Calculated properties

Formula & Symmetry & System & Method & Remark & Result \\
\hline
polar orthorhombic (Pca21) Hf0.5Zr0.5O2 & - & (111) film at +3% biaxial strain, one quasi-random Hf16Zr16O64 cell & r2SCAN+rVV10 & not checked against measurements & a-axis lattice constant 5.324 Å; b-axis lattice parameter 5.105 Å; c-axis lattice constant 5.112 Å \\
amorphous HfO2 with 6.7 OH per nm² & - & reaction O-H* + Hf(OtBu)4 → O-Hf(OtBu)3* + tBuOH (Hf(OtBu)4 = tetrakis(tert-butoxo)hafnium) at a full inhibitor layer of bis(dimethylamino)dimethylsilane (bound by SiMe2(NMe2)2 + H* → SiC4H12N* + C2H7N; 1.7 per nm²), less one molecule per cell,, 1.19 nm² cell & HSE06-D3(BJ)//r2SCAN+rVV10 & not checked against measurements; one patch of a glass that a learned potential made & E$_{TS}$ − E(separated reactants) -1.14 eV; transition-state energy difference between the inhibited and uninhibited surfaces (inhibited − uninhibited, each at its best site) 1.00 eV; energy of the adsorbed products relative to the separated reactants -1.50 eV; overall reaction energy, separated reactants to separated products -1.20 eV \\
amorphous indium gallium oxide with an atomic In:Ga ratio of 2:1 & - & O atom (bonded to 3 In; 3.29 Å from the defect) at interstitial H (charge -1; as H on metal; nearest metals Ga at 1.5 Å, Ga at 2.6 Å, Ga at 2.9 Å, In at 2.9 Å and In at 3.3 Å) & LAK on r2SCAN geometries & such values missed their lab check; a learned potential made the glass; usually not the lowest form at this charge; includes a lasting rearrangement of the glass & C_Q (e²qQ/h) of ¹⁷O 3.46 MHz \\
amorphous InGaZnO$_{4}$ (a-InGaZnO$_{4}$) & - & O atom (bonded to 1 In, 1 Ga and 2 Zn; 3.10 Å from the defect) at interstitial H (charge +1; as a hydroxyl; nearest metals Zn at 2.3 Å, Zn at 2.3 Å, Zn at 2.6 Å, Zn at 2.6 Å and In at 2.8 Å) & r2SCAN & not checked against measurements; a learned potential made the glass; without the cell's charged background, about 0.2 eV higher per unit of positive charge; with the core hole its sign may differ & initial-state O 1s core-level binding energy shift relative to the O average in the defect-free film -0.02 eV; O 1s binding energy shift without final-state effects, relative to the same atom in the absence of the defect 0.07 eV \\
Pd$_{2}$NiTe$_{2}$ & No. 72 & r2SCAN-relaxed structure, c < a < b & HSE06 + Boltzmann transport with a constant relaxation time & the same calculation in r2SCAN missed its lab check on Hall coefficients for a constant mean free path; the mean Hall coefficient's sign depends on the scattering that is assumed & low-field ordinary Hall constant at 295 K for a field applied along the a direction (positive if hole-like) 5.42 ×10⁻¹⁰ m³/C; ordinary Hall effect (OHE) coefficient in a weak b-axis magnetic field at 295 K (negative for electrons) -2.06 ×10⁻¹⁰ m³/C; low-field ordinary Hall coefficient R$_{H}$ at 295 K for B ∥ c 1.46 ×10⁻¹⁰ m³/C; orientationally averaged weak-field ordinary Hall coefficient at 295 K 1.61 ×10⁻¹⁰ m³/C \\
amorphous phosphosilicate with a 1:8 phosphorus-to-silicon atom ratio (represented by Si$_{32}$P$_{4}$O$_{74}$) & - & reaction Si-O + HF → Si-F + H-O of one molecule with one Si-O bond, one bond chosen as representative, 1.6 Å long, coordination 4 O at the attacked Si and 2 Si at the leaving O, angle at that O 156° & r2SCAN+rVV10 & not checked against measurements; the glass is a bond-switching model & energy of the unreacted molecule adjacent to the bond vs. the isolated molecule and guest-free glass -0.54 eV \\
gas-phase dissociation AlCpH2 → AlH2 + Cp & - & - & ωB97M-V//ωB97X-D3(BJ) & not checked against measurements & bond dissociation energy at 0 K 3.50 eV \\
clean TiN(100) surface & - & reaction C6H9* + H2O → hexyne + OH* at a full inhibitor layer of 3-hexyne (bound by hexyne → C6H9* + ½ H2; 2.8 per nm²), supercell area 1.78 nm², p$_{gas}$ = 10 Pa & transition-state theory on optB88-vdW//r2SCAN+rVV10 & r2SCAN+rVV10 missed its lab check on layers' densities and losses & E$_{a}$(from adsorbed state, 250 °C) in the Arrhenius rate law 0.45 eV; log10 k$_{fwd}$ (k$_{fwd}$ in s⁻¹, adsorbed reactant) at 250 °C 8.6; base-10 logarithm of the reverse rate coefficient in s⁻¹ at 250 °C 4.7; E$_{a}$ for desorption of the gaseous product (Arrhenius, 250 °C) 1.21 eV; log10 k in s⁻¹ for the product desorption step at 250 °C 6.4; log10 of the reactive sticking probability at 250 °C 0.0 \\
formation of AlH$_{3}$* and N(CH$_{3}$)$_{3}$* from AlH$_{3}$(N(CH$_{3}$)$_{3}$)* on the (110)-oriented W surface & - & - & harmonic transition-state theory on r2SCAN+rVV10//rev-vdW-DF2 & the same calculation in rev-vdW-DF2 missed its lab check on barriers; the barrier may be too low, as DFT didn't follow the whole path; it probably has a faster way to split & log10 of the forward rate constant in s⁻¹ at 200 °C -2.6; log10 of the forward rate constant in s⁻¹ at 300 °C 0.2; log10 of the forward rate constant in s⁻¹ at 400 °C 2.1; log10 of the backward rate constant in site⁻¹ s⁻¹ at 300 °C and unit coverages 4.5; common logarithm of the reaction probability per molecule striking the surface from the gas at 300 °C 0.0 \\
clean Ru(0001) & - & reaction HfCp(NMe2)3 → C11H22HfN3* + H* (by C-H scission; HfCp(NMe2)3 = (cyclopentadienyl)tris(dimethylamido)hafnium) at a full inhibitor layer of (dimethylamino)trimethylsilane (bound by SiMe3(NMe2) → SiC5H14N* + ½ H2; 1.9 per nm²), less one molecule per cell,, supercell area 1.57 nm², p$_{gas}$ = 10 Pa & transition-state theory on r2SCAN+rVV10 & not checked against measurements; with estimated vibrations & E$_{a}$(from adsorbed state, 250 °C) in the Arrhenius rate law 0.43 eV; log₁₀ of the Arrhenius prefactor for the surface reaction starting from the adsorbed state, in s⁻¹, at 250 °C 13.1; log10 k$_{fwd}$ (k$_{fwd}$ in s⁻¹, adsorbed reactant) at 250 °C 8.9; base-10 logarithm of the reverse rate coefficient in s⁻¹ at 250 °C 3.8; log10 of the reactive sticking probability at 250 °C 0.0 \\
the gas-phase oxidative addition IrCp(CO) + CH3OH → IrH(CH3O)Cp(CO) & - & - & r2SCAN-D4//ωB97X-D3(BJ) & the same calculation in ωB97M-V missed its lab check on activation energies; strong spin-orbit coupling is left out & enthalpy of the singlet transition state relative to the separated reactants at 298 K -53.0 kJ mol⁻¹ \\
diamond cubic elemental silicon & No. 227 & $\mathrm{Co_{Si}}$ center, charge-neutral paramagnetic centers with 1 unpaired electron, N$_{def}$ = 1×10^20 cm^-3 & PBEsol (partly with r2SCAN force constants) + T-matrix and Boltzmann transport & the same calculation in r2SCAN missed its lab check; leaves out scattering by the defect's spin or reorientation; rough, as its electronic state depends on the k-points & lattice thermal conductivity at room temperature with defect scattering from the mass difference only 99.3 W/m·K; lattice thermal conductivity κ$_{L}$ at room temperature including only the force-constant perturbation of the defect 45.2 W/m·K \\
dissociative electron attachment to gas-phase HC$_{3}$N producing C$_{2}$H⁻ and CN & - & parent molecule: cyanoacetylene & B2GP-PLYP-D3(BJ)//ωB97X-D3(BJ) & not checked against measurements & thermodynamic threshold (T = 0 K) 3.83 eV \\
e + (SiH$_{3}$)$_{2}$O → H + SiH$_{2}$(OSiH$_{3}$)+ + 2e (dissociative ionization, gas phase) & - & - & PBE0-D3(BJ)//ωB97X-D3(BJ) & not checked against measurements & thermodynamic threshold (T = 0 K) 10.91 eV \\
C-doped Σ9 (114)[1$\bar{1}$0] symmetric tilt grain boundary of fcc Cu & - & solute concentration at the boundary of 1 atom/1.08 nm² & PBEsol & the same calculation in r2SCAN missed its lab check & segregation energy at the most stable site, relative to an interstitial site in bulk Cu (negative = favorable segregation) -0.57 eV \\
wurtzite ZnO & P63mc & Ag on Zn's site, charge +1, spin 1, about Cs symmetry, nucleus: O with 3 Zn at 2.02 Å and 1 Ag at 2.13 Å, 2.13 Å from the atom with the most spin, mean of 2 alike & r2SCAN on HSE06 geometries & - & ¹⁷O quadrupole coupling constant -4.53 MHz; integrated spin magnetization in the atom's Voronoi volume 0.296 electrons \\
C$_{2}$F$_{5}$CN → CF$_{3}$CFCN + F (gas phase) & - & parent molecule: pentafluoropropionitrile & B2GP-PLYP-D3(BJ)//ωB97X-D3(BJ) & not checked against measurements & bond dissociation energy at 0 K 4.49 eV \\
amorphous SiO2 with 2.1 OSiMe3 and 2.1 OH per nm² & - & C atom (in C2H4O2; bonded to 2 O and C, and to C of the surface) of reacted acetic acid (turned into C3H7O2 (with CH3 from the slab, on Si)), at a coverage of 0.69/nm² & r2SCAN ΔSCF on r2SCAN+rVV10 geometries & its lab check passed, but had no case like this; one small patch, and a learned potential made the glass; the surface is metastable, as it has a lower form; other products may be lower & C 1s BE (vs. E$_{vac}$ of the adsorbate-free surface, one-point calibration to experiment) 292.72 eV \\
gaseous Fe(CO)3 & - & name: tricarbonyliron & r2SCAN-D4//ωB97X-D3(BJ) & - & IP_ad 7.84 eV \\
the reaction cyclo[CH(SiI3)CHCHCHCH]* → (Cp)* + SiI3* on Si-terminated Mo3Si(110) & - & - & rev-vdW-DF2 & this method missed its lab check & forward barrier E$_{a}$,fwd, referenced to the adsorbed reactant 0.44 eV; saddle-point energy with respect to the gaseous reactant -1.92 eV \\
W native oxide, modeled as a-WO$_{3}$ with 4.1 OH/nm² & - & HfCl4 adsorbed on a full inhibitor layer of (dimethylamino)trimethylsilane (bound by SiMe3(NMe2) + H* → SiC3H9* + C2H7N; 2.7 per nm²), surface cell area 1.46 nm² & transition-state theory on r2SCAN+rVV10 & not checked against measurements; one patch of a glass that a learned potential made; with estimated vibrations & common logarithm of k$_{des}$ in s⁻¹ for the molecularly adsorbed species leaving intact at 150 °C 12.9 \\
loss of one Cl atom from adsorbed SiCl$_{3}$F to the surface, forming SiCl$_{2}$F* and Cl*, on Si-terminated TaSi$_{2}$(10$\bar{1}$2) & - & - & harmonic transition-state theory on RPBE//rev-vdW-DF2 & the reactant is unbound in this method, so this means little & log10 of the forward rate constant in s⁻¹ at 200 °C 4.3; log10 of the forward rate constant in s⁻¹ at 300 °C 5.7; log10 of the forward rate constant in s⁻¹ at 400 °C 6.6 \\
(La, Sc)-codoped HfO$_{2}$ in the antipolar Pbca structure (3.12% and 3.12% cation substitution, respectively, with compensating vacancies at 1.56% of O sites) & - & fully relaxed, single Hf$_{30}$LaScO$_{63}$ SQS & HSE06 on r2SCAN+rVV10 geometries & not checked against measurements & energy relative to the polar o-phase (Pca2_1) -12.9 meV per formula unit \\
amorphous TaC with one Ta atom replaced by Na & - & arithmetic mean over sites & RPBE on r2SCAN geometries & not checked against measurements; a learned potential made the glass; some hops end in hardly any well; some hops differ from the host atom's; only 2 sites gave a value; sites were chosen for an easy hop of the host's atom & vacancy-mechanism activation energy referenced to Ta self-diffusion, ΔE$_{m}$ − E$_{b}$ with E$_{b}$ positive for attraction -1.15 eV \\
O at the Ru(0001)/TiN(111) coincidence interface with N-terminated TiN & - & 1 solute per 1.01 nm², 16:13 surface unit cell match, twist angle 13.9°, TiN strain 0.3% and 0.3% & RPBE & not checked against measurements; an idealized interface, with no sites tried inside the TiN & segregation energy at the most stable site, relative to an interstitial site in bulk Ru (negative = favorable segregation) -2.03 eV \\
F⁻-induced scission of the Ge-H bond of Ge(GeH$_{3}$)(OH)$_{2}$-H (a Ge model cluster) in water & - & 1 M etchant, 3 more waters treated explicitly, associative channel & PBE0-D3(BJ)/SMD//B3LYP-D4 & this method missed its lab check & Gibbs energy change ΔG for forming the prereaction complex from the separated reactants at 25 °C 25.9 kJ mol⁻¹; Gibbs energy of activation Δ‡G for TS1 measured from the isolated reactants (formation of the Ge-F bond, 25 °C) 50.7 kJ mol⁻¹; ΔG for forming the first intermediate, an adduct, from the separate reactants at 25 °C 47.0 kJ mol⁻¹; G$_{rel}$(TS2) at 25 °C (Ge–H bond rupture, isolated reactants = 0) 127.5 kJ mol⁻¹; free energy of intermediate 2, with the bond cleaved and a new group on the centre, relative to the isolated reactants at 25 °C 126.7 kJ mol⁻¹; G(TS3, 2 H transfers) − ΣG(isolated reactants) at 25 °C 137.0 kJ mol⁻¹ \\
3C-SiC & F-43m & interstitial Au, charge +1 & HSE06 (partly with r2SCAN force constants) + T-matrix & not checked against measurements; the defect's scattering is probably a little low; a weak resonance can come from the cell's size; from a small supercell, whose images affect the defect strongly & phonon-scattering resonance frequency f$_{res}$ 2.2 THz \\
amorphous indium gallium oxide with an atomic In:Ga ratio of 1:5 & - & O atom (neighbours Ga at 1.85 Å (which has 4 O), Ga at 1.99 Å (5 O), In at 2.15 Å (6 O); 2.32 Å from the defect) at interstitial H (charge -1; as H on metal; nearest metals Ga at 1.6 Å, Ga at 2.0 Å, Ga at 2.4 Å, In at 3.1 Å and Ga at 3.2 Å) & r2SCAN & such values missed their lab check; a learned potential made the glass; usually not the lowest form at this charge & C_Q (e²qQ/h) of ¹⁷O 5.76 MHz; quadrupolar asymmetry 0.84 \\
amorphous oxide with a metal composition of In:Ga:Zn = 3:1:2 & - & O atom (of a hydroxyl; neighbours Zn at 2.01 Å (which has 6 O), In at 2.18 Å (5 O), In at 2.36 Å (6 O); H at 0.967 Å; 0.97 Å from the defect) at interstitial H (charge +1; as a hydroxyl; nearest metals Zn at 2.4 Å, In at 2.5 Å, Ga at 2.6 Å, Ga at 2.9 Å and In at 2.9 Å) & LAK with a full core hole on r2SCAN geometries & such values missed their lab check; a learned potential made the glass; includes a lasting rearrangement of the glass & defect-induced shift of the same atom's O K-edge onset 1.70 eV; shift of the intensity-weighted mean energy of the O K-edge absorption vs. the same atom with the defect absent 0.71 eV \\
dissociative attachment process e + HCOCl → H⁻ + ClCO in the gas phase & - & - & ωB97M-V//ωB97X-D3(BJ) & not checked against measurements & thermodynamic threshold (T = 0 K) 3.10 eV \\
CoSi (cobalt monosilicide) & No. 198 & off-center substitutional H at the Co site & RPBE + defect scattering theory & not checked against measurements; only the initial slope, as a whole at.% may add far less; may not be converged with the cell's size & residual resistivity per atomic percent in the dilute limit 291 μΩ cm per at.% \\
pair of neutral S and Te atoms in vacuum & - & lowest-energy state found, with respect to the isolated atoms & scalar-relativistic Hartree-Fock & not checked against measurements & energy relative to the separated atoms at R = 1.3 Å 45.91 eV; energy relative to the separated atoms at R = 1.4 Å 29.81 eV; energy relative to the separated atoms at R = 1.5 Å 18.56 eV; energy relative to the separated atoms at R = 1.6 Å 10.88 eV; energy relative to the separated atoms at R = 1.8 Å 2.470 eV; energy relative to the separated atoms at R = 2 Å -0.704 eV \\